First-principles data

At the DD-RSH-CAM level, Ni_{Al} in ordered In0.25Al0.75P (P-43m) (atomically ordered alloy) (remark: a charge may not be stable; this method missed its lab check) shows a highest stable charge of 1 e. According to DFT-HSE06, Be on B's site next to a vacancy of B in h-BN (P63/mmc) (at the measured lattice, charge -1, spin 1/2, about C1 symmetry, nucleus: N with 3 B at 1.43 to 1.44 Å, 2.39 Å from the atom with the most spin) has a principal ¹⁴N hyperfine value (smallest in size) of 9.84 MHz, a principal ¹⁴N hyperfine value (middle in size) of 9.89 MHz, a principal ¹⁴N hyperfine value (largest in size) of 17.5 MHz and a core-polarization part of the isotropic ¹⁴N hyperfine coupling of -2.16 MHz. At the LAK on r²SCAN geometries level, a Ga atom (bonded to 4 O; 2.36 Å from the defect) at interstitial H (charge -1; as a hydroxyl; nearest metals Ga at 2.4 Å, In at 2.7 Å, In at 2.8 Å, Ga at 3.0 Å and Ga at 3.1 Å) in amorphous In-Ga oxide (In:Ga = 1:1) (remark: such values missed their lab check; a learned potential made the glass; it may ionize in a larger cell; metals trap two of the electrons, and in HSE06 such forms are almost never as stable as charge +1) shows a quadrupole coupling C_Q of ⁷¹Ga of 26.0 MHz. At the DFT-HSE06 level, an O vacancy in amorphous InGaZnO4 (cooled at 270 K/ps) (mean over 5 sites with 1 In + 1 Ga + 2 Zn around the O site) (remark: a learned potential made the glass; not checked against measurements; the RPA puts such levels lower in energy; some of its traps are shallow in r2SCAN, and may ionise in a larger cell) shows a transition level below conduction band (+2/0, after any downhill hop at each charge) of -0.12 eV. At the r²SCAN+rVV10 level, C_{Te} in Bi3SbTe6 (R-3m) (ordered alloy, 3-fold Bi-coordinated 6c site, mean host bond length 3.07 Å) (remark: a lower state may be missing; the spin is unsure) shows a unpaired electrons (charge -1) of 1 and a unpaired electrons (charge -2) of 0.0. At the HSE06 on r²SCAN geometries level, a Zn atom (bonded to 4 O and 1 H; to 5 O without the defect; 2.17 Å from the defect) at interstitial H (charge -1; as H on metal; nearest metals Zn at 1.9 Å, In at 1.9 Å, Zn at 2.1 Å, Zn at 2.2 Å and In at 3.4 Å) in a-InGaZnO (In:Ga:Zn = 2:1:3) (remark: such values missed their lab check; a learned potential made the glass; usually not the lowest form at this charge; includes a lasting rearrangement of the glass) shows a quadrupole coupling C_Q of ⁶⁷Zn of -18.7 MHz. At the RPBE//r²SCAN+rVV10 level, the reaction W(CO)6 → W(CO)5* + CO (neutral ligand's displacement) on m-HfO2(-111) surface with mixed hydroxylation, 2.3 bridging and 2.3 terminal OH per nm² (A = 1.31 nm² per surface cell) (remark: not checked against measurements) shows a reaction energy (from the separated reactants to the separated products) of 1.71 eV, a reaction energy (from the separated reactants to the adsorbed products, before desorption) of 1.93 eV and a desorption energy of the gaseous product of -0.22 eV. According to r²SCAN+rVV10//rev-vdW-DF2, the reaction SiI* + H* → HI* + Si* on Co/Si-terminated CoSi2(110) (remark: not checked against measurements) has a reaction energy (each species adsorbed separately) of 1.60 eV. At the G0W0@ωB97X-D3(BJ)//ωB97X-D3(BJ) level, gaseous AlCl(OEt) (name: chloro(ethoxo)aluminium) (remark: not checked against measurements) shows a binding energy of occupied level 7 (counted from the highest, with levels of like energy grouped) of 14.8 eV, a binding energy of occupied level 8 (counted from the highest, with levels of like energy grouped) of 16.1 eV, a binding energy of occupied level 9 (counted from the highest, with levels of like energy grouped) of 16.7 eV, a binding energy of occupied level 10 (counted from the highest, with levels of like energy grouped) of 20.6 eV, a binding energy of occupied level 11 (counted from the highest, with levels of like energy grouped) of 24.2 eV and a binding energy of occupied level 12 (counted from the highest, with levels of like energy grouped) of 24.8 eV. At the DD-r²SCAN level, Fe_{i} in GaN (spin state with total moment 4 μB for defect charge +2 and 3 μB for defect charge +1) shows a transition level above valence band (+2/+1) of 2.03 eV and a transition level below conduction band (+2/+1) of 1.66 eV. At the r²SCAN+rVV10 level, WF6 adsorbed on β-Si3N4(10-10) with 4.5 NH2 and 4.5 NH per nm² (coverage 0.76 per nm², intact) (remark: a bond of the surface opens) shows a shortest bond from adsorbate W to surface N of 1.99 Å, a shortest hydrogen bond (N-H···F, from the surface's H to the acceptor) of 1.74 Å and a largest change in W-F bond length on adsorption of 0.145 Å. According to DFT-r2SCAN, a Ga atom (with a share of the trapped electrons; neighbours O at 1.88, 1.89 and 1.93 Å; nearest metal Ga at 2.45 Å; 5.11 Å from the defect) at interstitial H (charge -1; as a hydroxyl; nearest metals Ga at 2.3 Å, Ga at 2.5 Å, Ga at 2.7 Å, Ga at 2.8 Å and Ga at 3.0 Å) in Ga2O3 (amorphous) (remark: a learned potential made the glass; metals trap two of the electrons; includes a lasting rearrangement of the glass) has a gain of s electrons in the atom's sphere (relative to the same atom without the defect) of 0.12. At the RPBE//rev-vdW-DF2 level, the reaction HCOOH* → CHOH* + O* on Ru(0001) precovered with 0.6 cymene per nm² (1.59 nm² cell, cymene: p-cymene) (remark: any barrier to entering the layer is left out) shows an energy of the transition state relative to the gas-phase reactant of 0.72 eV. According to HSE06 on r²SCAN geometries, an O atom (bonded to 4 In at 2.18 to 2.23 Å) in amorphous In-Ga-O with In:Ga = 3:1 (pristine, quenched model 7) (remark: such values missed their lab check; a learned potential made the glass) has a quadrupole coupling C_Q of ¹⁷O of 2.75 MHz. According to BEEF-vdW on rescaled rev-vdW-DF2 geometries, boron in-diffusion at Mo(111) (1.9 B atoms/nm², from the lowest-energy site within 2.15 Å below the surface to the lowest-energy site at a depth of 2.15–4.3 Å) (remark: not checked against measurements; a host atom moved far off its site) has an overall barrier (without zero-point energy) of 2.02 eV. At the LAK on r²SCAN geometries level, an O atom (of a hydroxyl; neighbours Ga at 1.95 Å (which has 5 O), Ga at 1.99 Å (5 O); H at 0.974 Å; 0.97 Å from the defect) at interstitial H (charge +1; as a hydroxyl; nearest metals Ga at 2.5 Å, Ga at 2.5 Å, Ga at 3.3 Å, Zn at 3.4 Å and Ga at 3.5 Å) in a-InGaZnO (In:Ga:Zn = 1:3:2) (remark: such values missed their lab check; a learned potential made the glass) shows a quadrupole coupling C_Q of ¹⁷O of 8.39 MHz and a field-gradient asymmetry η of 0.63.